chalcopyrite-type ZnGeP₂ by r²SCANh -> calculated least direct gap 2.08 eV, calculated band gap with spin-orbit coupling 1.91 eV, density 4.18 g/cm³, energy above competing phases -43 meV/atom [experimental value: smallest direct gap 2.34 eV (chalcopyrite, 298 K, at Gamma), band gap 2.2 eV (chalcopyrite, 298 K), density 4.17 g/cm³ (chalcopyrite)]
ScSbTe (Pnma) by HSE06 -> calculated least direct gap 0.79 eV
MgIn₂Te₄ (magnesium indium telluride) (I4̄) by HSE06 -> calculated least direct gap 2.05 eV, calculated band gap with spin-orbit coupling 1.74 eV, density 5.02 g/cm³, energy above competing phases -13 meV/atom [experimental value: MgIn2Te4 (β-Cu2HgI4 type, I-42m): density 5.39 g/cm³]
LiSnP (lithium tin phosphide) (P6₃mc) by HSE06 -> calculated least direct gap 2.13 eV, calculated band gap with spin-orbit coupling 1.10 eV